First-principles data

r²SCAN predicts that an In atom (neighbours O at 2.04, 2.17, 2.18, 2.25, 2.32 and 2.56 Å; nearest metal Zn at 3.12 Å; 5.46 Å from the defect) at an O vacancy (charge +1; the missing O was bonded to 1 Ga and 2 Zn; nearest metals Ga at 1.7 Å, Zn at 2.1 Å, Zn at 2.4 Å, Ga at 3.2 Å and Ga at 3.4 Å) in amorphous InGaZnO4 (remark: not checked against measurements; a learned potential made the glass; it may ionize in a larger cell; this method's Ga and In couplings were 30 to 70% too small in two measured radicals; the isotropic part lacks core polarization; this form is never the stable one in HSE06) has an isotropic ¹¹⁵In hyperfine coupling of 83.8 MHz, a principal ¹¹⁵In hyperfine value (smallest in size) of 82.5 MHz, a principal ¹¹⁵In hyperfine value (middle in size) of 82.6 MHz and a principal ¹¹⁵In hyperfine value (largest in size) of 86.5 MHz.